Calculated properties

Within HSE, a neutral lead self-interstitial in PtPbAsO₆ [P312] (27 atoms/cell) (remark: doubtful: a missing or small moment may come from starting with too little spin, or none) is found to have an electronic density of states near the Fermi level (within about 0.4 eV) of 0.188 states/eV per atom.
Within r²SCAN, a neutral Ag vacancy in Au3Ag [Cmmm] (32-atom cell) is found to have an electronic density of states near the Fermi level (within about 0.4 eV) of 0.264 states/eV per atom.
A nickel atom occupying a rhodium lattice site in CsCl-type RhIn (6.25% Ni doping) was studied in HSE, where its electronic density of states near the Fermi level (within about 0.4 eV) equals 0.402 states/eV per atom.
A neutral nickel-on-niobium antisite in NbNi₂ [I4/mmm] (27 atoms/cell) was studied in rSCAN, where its electronic density of states near the Fermi level (within about 0.4 eV) equals 0.700 states/eV per atom.